Computed values

V_Si defect in the near-interface region of SiO₂-on-Si₀.₅Ge₀.₅(001) with Si₀.₅Ge₀.₅ pseudomorphically strained to Si, interface 1, depth 0.6 Å into a-SiO₂, CN(Ge) = 1, CN(O) = 2, CN(Si) = 1; HISS (remark: one site in one model; its rebonding leaves an atom further out short of a bond; not converged with the cell's size; the same calculation in HSE06 missed its lab check); ε(0/-1) − E_VBM, Si₀.₅Ge₀.₅: 0.17 eV; ε(-1/-2) − E_VBM, Si₀.₅Ge₀.₅: 0.91 eV
P on Ge's site with added H near the interface of pseudomorphic Si0.5Ge0.5 on Si(001), 3.5 Å into the Si0.5Ge0.5 from interface 1; r²SCAN (remark: one site in one model; one charge is only metastable; the passivant doesn't stay bonded at the defect; the same calculation in HSE06 missed its lab check); ε(+2/+1) − E_VBM, Si₀.₅Ge₀.₅: -0.28 eV; ε(+2/0) − E_VBM, Si₀.₅Ge₀.₅: -0.36 eV; ε(+1/0) − E_VBM, Si₀.₅Ge₀.₅: -0.44 eV